r2SCAN+D3(BJ) run on TeS2 (tellurium disulfide) [C2], two-dimensional crystal, number of layers: 1 finished: electron affinity (EA) = 3.81 eV
DFT (r2SCAN) run on K2TlVSe4 [I-42m], (001) surface, 11.4 Å film finished: electron affinity (EA) = 4.40 eV
DFT (r2SCAN) run on Ga5InSe5Te, neutral selenium monovacancy (V_Se) (site 1 of 5) in a sheet, supercell size: 36 atoms (remark: doubtful) finished: electron affinity (EA) = 4.60 eV
DFT (r2SCAN) run on Br6K2V [C2/m], (001) facet, 11.8-Å-thick slab finished: electron affinity (EA) = 5.55 eV
hybrid DFT (HSE06) run on Mg2S2SeZn [Cmc21], (100) facet, 6.0-Å-thick slab finished: electron affinity (EA) = 2.61 eV
DFT (r2SCAN) run on S4Se2Sn3, two-dimensional crystal finished: electron affinity (EA) = 5.16 eV
DFT (r2SCAN) run on Br6CaPb2, neutral bromine monovacancy (V_Br) (next to 1 Ca and 2 Pb) in a sheet, supercell size: 27 atoms (remark: doubtful) finished: electron affinity (EA) = 4.27 eV
DFT-PBEsol run on Cd3Mg2Te5 [I-4m2], (100) facet, 6.9-Å-thick slab finished: electron affinity (EA) = 3.66 eV
hybrid DFT (HSE06) run on PtSe6Sn2 [P-31m], two-dimensional crystal, number of layers: 1 finished: electron affinity (EA) = 4.44 eV
DFT (LDA) run on Ba2SeTe [R-3m], (11-20) surface, 19.0 Å film finished: electron affinity (EA) = 2.83 eV
DFT (r2SCAN) run on Cs3F6Ga [R-3], (11-20) facet, 6.7-Å-thick slab finished: electron affinity (EA) = 0.93 eV
DFT (LDA) run on SnAs [R3m], sheet, 1 layer finished: electron affinity (EA) = 4.11 eV
DFT (r2SCAN) run on AgF2Na [C2/m], (100) facet, 10.9-Å-thick slab finished: electron affinity (EA) = 3.65 eV
HISS run on Bi2S4Sb4Te5, tin substitutional on bismuth (Sn_Bi) (next to 2 S and 4 Te) in a sheet, 1-in-4 replacement (remark: doubtful) finished: electron affinity (EA) = 5.20 eV
N12 run on ScSbSeTe2, sheet finished: electron affinity (EA) = 3.98 eV
DFT (r2SCAN) run on S3SnSr2 [C2/c], (001) facet, 4.0-Å-thick slab finished: electron affinity (EA) = 2.81 eV
DFT-PBEsol run on S3SrY2 [P-3m1], (11-20) facet, 4.0-Å-thick slab finished: electron affinity (EA) = 1.80 eV
DFT (r2SCAN) run on CdF2 (cadmium fluoride) [P42/mnm], (110) facet, 18.1-Å-thick slab finished: electron affinity (EA) = 5.23 eV [experiment: CdF2 (fluorite, Fm-3m): electron affinity = 4 eV (single crystal, photoemission yield)]
DFT (r2SCAN) run on Al5P4Sb [Cm], (010) facet, 4.0-Å-thick slab finished: electron affinity (EA) = 3.62 eV
vdW-DF2 run on Lu2ZrO5, (001) film, about 11 Å thick (on the ordered crystal's own axes), with La for the outermost Lu finished: electron affinity (EA) = 0.66 eV
DFT (r2SCAN) run on AlN2Ta [P3m1], (11-20) facet, 6.2-Å-thick slab finished: electron affinity (EA) = 3.10 eV
DFT (r2SCAN) run on Cl6FeFr2Na [Fm-3m], (110) facet, 14.6-Å-thick slab finished: electron affinity (EA) = 5.47 eV
mBEEF run on MgY2F8 [C2/m], (010) surface, 10.5 Å film finished: electron affinity (EA) = 2.13 eV
hybrid DFT (HSE06) run on cubic Rb3Bi [Fm-3m], (110) surface, 12.6 Å film finished: electron affinity (EA) = 2.23 eV